Calculated properties

| Formula | Symmetry | Case | Method | Result |
|---|---|---|---|---|
| C2Ti2Zr | R-3m, no. 166 | dilute Cu impurity | DFT-LDA | E_sol(Cu_C) 0.62 eV; E_sol(Cu_C) at the solubility limit 0.99 eV; ΔV per Cu-for-C substitution 7.1 Å^3 |
| Gd2Sb(112) surface | I4/mmm, no. 139 | - | r²SCAN+rVV10 | surface energy 0.95 J m⁻² |